DFT results

Formula	Case	Theory	Remark	Result
silicon nitride wet-etch step in which water, aided by H2SO4, cleaves the Si-N bond of the model cluster Si(NH2)3-NHSiH3 in aqueous solution	3 extra explicit H2O, [preassociated etchant] = 1 M, associative mechanism	ωB97M-V/SMD//B3LYP-D4	this method missed its lab check; the change with temperature is unreliable; probably overstates the barrier, as another protonated group would leave first; another path, with a much lower barrier, may be taken instead; ωB97M-V's Si-N barriers are far below those from measured etch rates	largest free energy barrier at 80 °C measured from the reactants or any preceding minimum 36.8 kJ/mol; log10 of the Eyring rate constant per bond (s⁻¹) at 80 °C and 1 M preassociated etchant 7.4; largest free energy barrier at 160 °C measured from the reactants or any preceding minimum 37.6 kJ/mol; log10 of the Eyring rate constant per bond (s⁻¹) at 160 °C and 1 M preassociated etchant 8.4
H2O2-mediated oxidation of the silicon model compound Si(SiH3)2F–H at the Si–H bond in aqueous solution	3 more waters included explicitly, 1 mol dm⁻³ etchant, oxidation proceeds stepwise	ωB97M-V/SMD//B3LYP-D4	this method missed its lab check; the change with temperature is unreliable	largest free energy barrier at 80 °C measured from the reactants or any preceding minimum 115.0 kJ/mol; log₁₀(k_TST/s⁻¹) per bond (80 °C, [etchant] = 1 M) -4.1
hydrolytic cleavage of the silicon–nitrogen bond of the SiCN model compound Si(CH2SiH3)(OH)2-NHSiH3 by H3O⁺ in aqueous acid	plus 3 explicit H2O, etchant conc. 1 M, proceeding associatively	ωB97M-V/SMD//B3LYP-D4	this method missed its lab check; the change with temperature is unreliable; ωB97M-V's Si-N barriers are far below those from measured etch rates	largest free energy barrier at 80 °C measured from the reactants or any preceding minimum 57.1 kJ/mol; log₁₀(k_TST/s⁻¹) per bond (80 °C, [etchant] = 1 M) 4.4; largest free energy barrier at 160 °C measured from the reactants or any preceding minimum 74.8 kJ/mol; log₁₀(k_TST/s⁻¹) per bond (160 °C, [etchant] = 1 M) 3.9
oxidation of the Al–Sb bond in the AlSb cluster model Al(OH)2(H2O)-SbH2 by H2O2 in aqueous solution	3 more waters included explicitly, 1 mol dm⁻³ etchant, oxidation proceeds stepwise	ωB97M-V/SMD//B3LYP-D4	this method missed its lab check; the change with temperature is unreliable; the metal has fewer neighbors than in many solids, so may react far more easily than its film; the metal may hold too few waters; ωB97M-V's barriers on metals are below measured ones	largest free energy barrier at 80 °C measured from the reactants or any preceding minimum 58.7 kJ/mol; log₁₀(k_TST/s⁻¹) per bond (80 °C, [etchant] = 1 M) 4.2
aqueous oxidation of the Si-Si bond of SiH2-SiH2 in the ring SiH2(SiH2)3 (a cluster model of amorphous silicon) by peracetic acid	3 more waters included explicitly, 1 mol dm⁻³ etchant, oxidation proceeds stepwise	ωB97M-V/SMD//B3LYP-D4	this method missed its lab check; the change with temperature is unreliable	largest free energy barrier at 80 °C measured from the reactants or any preceding minimum 103.6 kJ/mol; log₁₀(k_TST/s⁻¹) per bond (80 °C, [etchant] = 1 M) -2.5
H2SO4-induced splitting of the Si–N bond in a water-solvated silicon nitride cluster (Si(NHSiH3)3-NH2)	3 extra explicit H2O, [preassociated etchant] = 1 M, associative mechanism	ωB97M-V/SMD//B3LYP-D4	this method missed its lab check; the change with temperature is unreliable; ωB97M-V's Si-N barriers are far below those from measured etch rates	largest free energy barrier at 80 °C measured from the reactants or any preceding minimum 33.9 kJ/mol; log10 of the Eyring rate constant per bond (s⁻¹) at 80 °C and 1 M preassociated etchant 7.8; largest free energy barrier at 160 °C measured from the reactants or any preceding minimum 38.0 kJ/mol; log10 of the Eyring rate constant per bond (s⁻¹) at 160 °C and 1 M preassociated etchant 8.4
Y-O bond breaking by HCl(aq) in Y2O3 modeled as an YF2(H2O)-OY(OH)2(H2O) cluster	3 additional explicit water molecules, 1 M preassociated etchant, incoming ligand binds to the metal first	ωB97M-V/SMD//B3LYP-D4	this method missed its lab check; the change with temperature is unreliable; rough, as its top isn't a saddle; the metal has fewer neighbors than in many solids, so may react far more easily than its film; the metal may hold too few waters; ωB97M-V's barriers on metals are below measured ones; forms with a further bridge, which can be much lower, were left out	largest free energy barrier at 80 °C measured from the reactants or any preceding minimum 48.5 kJ/mol; log10 of the Eyring rate constant per bond (s⁻¹) at 80 °C and 1 M preassociated etchant 5.7
the aqueous cleavage of the Si-Si bond of Si(OH)3-SiH3 (a cluster model of silicon) by OH⁻	6 further explicit waters, etchant at 1 mol/L, associative path	ωB97M-V/SMD//B3LYP-D4	this method missed its lab check; the change with temperature is unreliable	largest free energy barrier at 80 °C measured from the reactants or any preceding minimum 56.8 kJ/mol; log₁₀(k_TST/s⁻¹) per bond (80 °C, [etchant] = 1 M) 4.5
Si–N bond-breaking reaction between OH⁻ and a cluster mimicking silicon nitride (Si(NH2)(OH)2-N(SiH3)2) under aqueous conditions	plus 3 explicit H2O, etchant conc. 1 M, proceeding associatively	ωB97M-V/SMD//B3LYP-D4	this method missed its lab check; the change with temperature is unreliable; ωB97M-V's Si-N barriers are far below those from measured etch rates	largest free energy barrier at 80 °C measured from the reactants or any preceding minimum 57.1 kJ/mol; log₁₀(k_TST/s⁻¹) per bond (80 °C, [etchant] = 1 M) 4.4
oxidation of the Si–Ge bond in the SiGe cluster model Si(SiH3)2(OH)-GeH3 by H2O2 in aqueous solution	3 more waters included explicitly, 1 mol dm⁻³ etchant, oxidation proceeds stepwise	ωB97M-V/SMD//B3LYP-D4	this method missed its lab check; the change with temperature is unreliable; ωB97M-V's barriers for Ge and SiGe are far above those from measured etch rates	largest free energy barrier at 80 °C measured from the reactants or any preceding minimum 103.1 kJ/mol; log₁₀(k_TST/s⁻¹) per bond (80 °C, [etchant] = 1 M) -2.4
cleavage of the Si–O bond in Si(CH3)3-OSiH3, a molecular model of low-k organosilicate glass, by the H2F3⁻ ion in water	1 M etchant, +3 explicit H2O, direct reaction, no adduct formed	ωB97M-V/SMD//B3LYP-D4	this method missed its lab check; the change with temperature is unreliable	largest free energy barrier at 80 °C measured from the reactants or any preceding minimum 85.2 kJ/mol; log₁₀(k_TST/s⁻¹) per bond (80 °C, [etchant] = 1 M) 0.3
aqueous Si(OH)F2-OSiH3 + H2F3⁻ reaction (Si–O cleavage, SiO2 cluster model)	plus 3 explicit H2O, etchant conc. 1 M, proceeding associatively	ωB97M-V/SMD//B3LYP-D4	this method missed its lab check; the change with temperature is unreliable	largest free energy barrier at 80 °C measured from the reactants or any preceding minimum 35.8 kJ/mol; log₁₀(k_TST/s⁻¹) per bond (80 °C, [etchant] = 1 M) 7.6
Si–N bond-breaking reaction of Si(NHSiH3)3-NH2 (a cluster representing silicon nitride) with HF and acetic acid in water	3 extra explicit H2O, [preassociated etchant] = 1 M, associative mechanism	ωB97M-V/SMD//B3LYP-D4	this method missed its lab check; the change with temperature is unreliable; ωB97M-V's Si-N barriers are far below those from measured etch rates	largest free energy barrier at 80 °C measured from the reactants or any preceding minimum 21.9 kJ/mol; log10 of the Eyring rate constant per bond (s⁻¹) at 80 °C and 1 M preassociated etchant 9.6
aqueous GeCl(OH)2-OGeH3 + HF2⁻ reaction (Ge–O cleavage, GeO2 cluster model)	plus 3 explicit H2O, etchant conc. 1 M, proceeding associatively	ωB97M-V/SMD//B3LYP-D4	this method missed its lab check; the change with temperature is unreliable	largest free energy barrier at 80 °C measured from the reactants or any preceding minimum 36.7 kJ/mol; log₁₀(k_TST/s⁻¹) per bond (80 °C, [etchant] = 1 M) 7.4
hydrolytic cleavage of the gallium–arsenic bond of the GaAs model compound Ga(OH)2(H2O)-AsH2 by H2O in an aqueous medium	hydrolytic cleavage in neat water with 2 additional explicit waters	ωB97M-V/SMD//B3LYP-D4	this method missed its lab check; the change with temperature is unreliable; the metal has fewer neighbors than in many solids, so may react far more easily than its film; the metal may hold too few waters; ωB97M-V's barriers on metals are below measured ones	largest free energy barrier at 80 °C measured from the reactants or any preceding minimum 91.3 kJ/mol; lg(k/s⁻¹) per bond from Eyring theory in pure H2O at 80 °C -0.6; largest free energy barrier at 160 °C measured from the reactants or any preceding minimum 106.8 kJ/mol; lg(k/s⁻¹) per bond from Eyring theory in pure H2O at 160 °C 0.1
H3O⁺-assisted aqueous reaction of HF with the low-k SiOCH model cluster Si(CH3)3-OH that breaks the Si–O bond	1 M pre-complexed etchant, +3 explicit H2O, direct reaction, no adduct formed	ωB97M-V/SMD//B3LYP-D4	this method missed its lab check; the change with temperature is unreliable	largest free energy barrier at 80 °C measured from the reactants or any preceding minimum 63.0 kJ/mol; log10 of the Eyring rate constant per bond (s⁻¹) at 80 °C and 1 M preassociated etchant 3.6
H3PO4-induced Si–H bond breaking in the silicon model cluster Si(SiH3)3–H in water	1 M etchant, +3 explicit H2O, direct reaction, no adduct formed	ωB97M-V/SMD//B3LYP-D4	this method missed its lab check; the change with temperature is unreliable	largest free energy barrier at 80 °C measured from the reactants or any preceding minimum 127.1 kJ/mol; log₁₀(k_TST/s⁻¹) per bond (80 °C, [etchant] = 1 M) -5.9; largest free energy barrier at 160 °C measured from the reactants or any preceding minimum 140.7 kJ/mol; log₁₀(k_TST/s⁻¹) per bond (160 °C, [etchant] = 1 M) -4.0
silicon nitride wet-etch step in which water, aided by NH3, cleaves the Si-N bond of the model cluster Si(NH2)3-NH2 in aqueous solution	plus 3 explicit H2O, etchant conc. 1 M, proceeding associatively	ωB97M-V/SMD//B3LYP-D4	this method missed its lab check; the change with temperature is unreliable; ωB97M-V's Si-N barriers are far below those from measured etch rates	largest free energy barrier at 80 °C measured from the reactants or any preceding minimum 83.0 kJ/mol; log₁₀(k_TST/s⁻¹) per bond (80 °C, [etchant] = 1 M) 0.6
aqueous-phase oxidation of Ge(SiH3)(OH)2-SiH3 (a cluster representing SiGe) at the Ge-Si bond by the ClO⁻ ion	3 more waters included explicitly, 1 mol dm⁻³ etchant, oxidation proceeds stepwise	ωB97M-V/SMD//B3LYP-D4	this method missed its lab check; the change with temperature is unreliable; ωB97M-V's barriers for Ge and SiGe are far above those from measured etch rates	largest free energy barrier at 80 °C measured from the reactants or any preceding minimum 53.3 kJ/mol; log₁₀(k_TST/s⁻¹) per bond (80 °C, [etchant] = 1 M) 5.0
Si-O hydrolysis aided by H2PO4⁻ (aqueous, SiO2 modeled as the cluster Si(OH)F2-OSiH3)	plus 3 explicit H2O, etchant conc. 1 M, proceeding associatively	ωB97M-V/SMD//B3LYP-D4	this method missed its lab check; the change with temperature is unreliable	largest free energy barrier at 80 °C measured from the reactants or any preceding minimum 46.5 kJ/mol; log₁₀(k_TST/s⁻¹) per bond (80 °C, [etchant] = 1 M) 6.0; largest free energy barrier at 160 °C measured from the reactants or any preceding minimum 62.3 kJ/mol; log₁₀(k_TST/s⁻¹) per bond (160 °C, [etchant] = 1 M) 5.4
Si–N bond-breaking reaction of SiF3-N(SiH3)2 (a cluster representing silicon nitride) with HF and acetic acid in water	3 extra explicit H2O, [preassociated etchant] = 1 M, associative mechanism	ωB97M-V/SMD//B3LYP-D4	this method missed its lab check; the change with temperature is unreliable; ωB97M-V's Si-N barriers are far below those from measured etch rates	overall free-energy barrier ΔG‡ (80 °C, largest climb from the reactants or any earlier minimum, even an off-pathway one) 38.3 kJ/mol; log10 of the Eyring rate constant per bond (s⁻¹) at 80 °C and 1 M preassociated etchant 7.2
aqueous cleavage of the Ge-Ge bond of Ge(GeH3)(OH)2-GeH3 (a cluster model of germanium) by two HF	3 extra explicit H2O, [preassociated etchant] = 1 M, associative mechanism	ωB97M-V/SMD//B3LYP-D4	this method missed its lab check; the change with temperature is unreliable; a lower path may exist; ωB97M-V's barriers for Ge and SiGe are far above those from measured etch rates	largest free energy barrier at 80 °C measured from the reactants or any preceding minimum 155.5 kJ/mol; log10 of the Eyring rate constant per bond (s⁻¹) at 80 °C and 1 M preassociated etchant -10.1
aqueous cleavage of the B-O bond of B(OH)2-OSi(OH)3 (a cluster model of borosilicate glass) by water (helped by F⁻)	plus 3 explicit H2O, etchant conc. 1 M, proceeding associatively	ωB97M-V/SMD//B3LYP-D4	this method missed its lab check; the change with temperature is unreliable	largest free energy barrier at 80 °C measured from the reactants or any preceding minimum 54.3 kJ/mol; log₁₀(k_TST/s⁻¹) per bond (80 °C, [etchant] = 1 M) 4.8
F⁻-induced Si–C bond scission in Si(OSiH3)3–CH3 (low-k SiCOH cluster model) in aqueous solution	plus 3 explicit H2O, etchant conc. 1 M, proceeding associatively	ωB97M-V/SMD//B3LYP-D4	this method missed its lab check; the change with temperature is unreliable; B3LYP-D4 and ωB97M-V disagree, so the saddle may be misplaced	largest free energy barrier at 80 °C measured from the reactants or any preceding minimum 201.6 kJ/mol; log₁₀(k_TST/s⁻¹) per bond (80 °C, [etchant] = 1 M) -16.9
Si–N bond-breaking reaction between OH⁻ and a cluster mimicking silicon nitride (Si(OH)3-NH2) under aqueous conditions	plus 4 explicit H2O, etchant conc. 1 M, proceeding associatively	ωB97M-V/SMD//B3LYP-D4	this method missed its lab check; the change with temperature is unreliable; ωB97M-V's Si-N barriers are far below those from measured etch rates	largest free energy barrier at 80 °C measured from the reactants or any preceding minimum 51.3 kJ/mol; log₁₀(k_TST/s⁻¹) per bond (80 °C, [etchant] = 1 M) 5.3
the aqueous cleavage of the Si-C bond of Si(OH)3-C(SiH3)3 (a cluster model of SiC or SiCO) by HF2⁻	3 further explicit waters, etchant at 1 mol/L, associative path	ωB97M-V/SMD//B3LYP-D4	this method missed its lab check; the change with temperature is unreliable	largest free energy barrier at 80 °C measured from the reactants or any preceding minimum 94.2 kJ/mol; log₁₀(k_TST/s⁻¹) per bond (80 °C, [etchant] = 1 M) -1.1
the aqueous cleavage of the Si-F bond of Si(OH)3-F by water	3 further explicit waters, in pure water, associative path	ωB97M-V/SMD//B3LYP-D4	this method missed its lab check; the change with temperature is unreliable	largest free energy barrier at 80 °C measured from the reactants or any preceding minimum 86.2 kJ/mol; lg(k/s⁻¹) per bond from Eyring theory in pure H2O at 80 °C 0.1; largest free energy barrier at 160 °C measured from the reactants or any preceding minimum 101.0 kJ/mol; lg(k/s⁻¹) per bond from Eyring theory in pure H2O at 160 °C 0.8
wet-etch step in which aqueous F⁻ breaks the Ge-O bond of Ge(OH)3-OSiH3 (cluster model for SiGe oxide)	plus 3 explicit H2O, etchant conc. 1 M, proceeding associatively	ωB97M-V/SMD//B3LYP-D4	this method missed its lab check; the change with temperature is unreliable	largest free energy barrier at 80 °C measured from the reactants or any preceding minimum 66.9 kJ/mol; log₁₀(k_TST/s⁻¹) per bond (80 °C, [etchant] = 1 M) 3.0
wet-etch step in which aqueous OH⁻ cleaves the Si-Si dimer bond of Si(OH)-Si on the H-capped nine-atom Si(100) cage representing silicon	1 M etchant, +3 explicit H2O, direct reaction, no adduct formed	ωB97M-V/SMD//B3LYP-D4	this method missed its lab check; the change with temperature is unreliable; a lower path may exist	largest free energy barrier at 80 °C measured from the reactants or any preceding minimum 67.1 kJ/mol; log₁₀(k_TST/s⁻¹) per bond (80 °C, [etchant] = 1 M) 2.9
aqueous cleavage of the Si-O bond of Si(CH3)3-OSi(OH)3 (a cluster model of a silylated oxide or low-k film) by HF with H3PO4	1 M pre-complexed etchant, +3 explicit H2O, direct reaction, no adduct formed	ωB97M-V/SMD//B3LYP-D4	this method missed its lab check; the change with temperature is unreliable	largest free energy barrier at 80 °C measured from the reactants or any preceding minimum 102.7 kJ/mol; log10 of the Eyring rate constant per bond (s⁻¹) at 80 °C and 1 M preassociated etchant -2.3; largest free energy barrier at 160 °C measured from the reactants or any preceding minimum 119.2 kJ/mol; log10 of the Eyring rate constant per bond (s⁻¹) at 160 °C and 1 M preassociated etchant -1.4
the aqueous cleavage of the Si-Si bond of SiH2(SiH3)-SiH3 (a cluster model of silicon) by HF	3 further explicit waters, etchant at 1 mol/L, direct path with no adduct	ωB97M-V/SMD//B3LYP-D4	this method missed its lab check; the change with temperature is unreliable	largest free energy barrier at 80 °C measured from the reactants or any preceding minimum 111.8 kJ/mol; log₁₀(k_TST/s⁻¹) per bond (80 °C, [etchant] = 1 M) -3.7
aqueous cleavage of the Si-O bond of Si(C3H7)(OH)2-OSiH3 (a cluster model of a low-k film or a silane's monolayer) by HF with H3O⁺	3 extra explicit H2O, [preassociated etchant] = 1 M, associative mechanism	ωB97M-V/SMD//B3LYP-D4	this method missed its lab check; the change with temperature is unreliable	largest free energy barrier at 80 °C measured from the reactants or any preceding minimum 78.8 kJ/mol; log10 of the Eyring rate constant per bond (s⁻¹) at 80 °C and 1 M preassociated etchant 1.2